1. Ba3Mn2WO9 (space group P-3m1, no. 164): PBEsol+DMFT largest long-lived d-shell local moment in the paramagnetic state 3.926 Bohr magnetons, maximum short-time (τ = 0) d-shell moment 4.054 Bohr magnetons
2. Mg2VO4 (space group Fd-3m, no. 227), Fe_V center, on 1 of 4 sublattice sites: PBEsol+DMFT largest long-lived d-shell local moment in the paramagnetic state 4.702 Bohr magnetons, maximum short-time (τ = 0) d-shell moment 4.730 Bohr magnetons